Rh6BSb2 (C2/m, #12) by DFT-r2SCAN => reflectance (450 nm) 59 %, reflectance (550 nm) 64 %, reflectance (633 nm) 67 %, reflectance (650 nm) 67 %
BaZnInBi2 (C2/m) by r2SCAN+rVV10 => reflectance (450 nm) 57 %, reflectance (550 nm) 51 %, reflectance (633 nm) 52 %, reflectance (650 nm) 52 %
Hf2ZnGe4 (Cmcm, #63) by DFT-r2SCAN => reflectance (450 nm) 52 %, reflectance (550 nm) 55 %, reflectance (633 nm) 58 %, reflectance (650 nm) 58 %
ScTe (P63/mmc) by DFT-r2SCAN => reflectance (450 nm) 21 %, reflectance (550 nm) 18 %, reflectance (633 nm) 42 %, reflectance (650 nm) 49 %
MnAuZn (P-62m, #189) by DFT-r2SCAN => reflectance (450 nm) 56 %, reflectance (550 nm) 64 %, reflectance (633 nm) 70 %, reflectance (650 nm) 70 %
LaNiCuIn2 (P4/nmm, #129) by DFT-r2SCAN => reflectance (450 nm) 48 %, reflectance (550 nm) 53 %, reflectance (633 nm) 53 %, reflectance (650 nm) 54 %
Hf8RhCu3 (P4/mmm, #123) by DFT-r2SCAN => reflectance (450 nm) 53 %, reflectance (550 nm) 53 %, reflectance (633 nm) 52 %, reflectance (650 nm) 52 %
TaNbCrFe (F-43m) by DFT-r2SCAN => reflectance (450 nm) 59 %, reflectance (550 nm) 64 %, reflectance (633 nm) 63 %, reflectance (650 nm) 62 %
Ba2Pd2Ga (Fdd2, #43) by DFT-r2SCAN => reflectance (450 nm) 42 %, reflectance (550 nm) 46 %, reflectance (633 nm) 53 %, reflectance (650 nm) 55 %
LaYPd6 (P4/mmm) by DFT-r2SCAN => reflectance (450 nm) 53 %, reflectance (550 nm) 49 %, reflectance (633 nm) 47 %, reflectance (650 nm) 47 %
Sc2RuAl3 (R-3m, #166) by DFT-r2SCAN => reflectance (450 nm) 49 %, reflectance (550 nm) 50 %, reflectance (633 nm) 54 %, reflectance (650 nm) 54 %
YScHf2N4 (Imma, #74) by DFT-r2SCAN => reflectance (450 nm) 3 %, reflectance (550 nm) 75 %, reflectance (633 nm) 89 %, reflectance (650 nm) 90 %
Mg4Ag15In (P4/mmm, #123) by DFT-r2SCAN => reflectance (450 nm) 59 %, reflectance (550 nm) 78 %, reflectance (633 nm) 91 %, reflectance (650 nm) 92 %
NiZn2Ga (P6_3/mmc, #194) by DFT-r2SCAN => reflectance (450 nm) 56 %, reflectance (550 nm) 55 %, reflectance (633 nm) 51 %, reflectance (650 nm) 51 %
Sc2Ir (Pnma, #62) by DFT-r2SCAN => reflectance (450 nm) 45 %, reflectance (550 nm) 44 %, reflectance (633 nm) 49 %, reflectance (650 nm) 50 %
Cu5ZnAl2 (P4/mmm, #123) by DFT-r2SCAN => reflectance (450 nm) 52 %, reflectance (550 nm) 37 %, reflectance (633 nm) 70 %, reflectance (650 nm) 80 %